VSb3Se8 [R-3m, no. 166]
functional: r2SCAN+D3(BJ)
volume: 25.6 Å³ per atom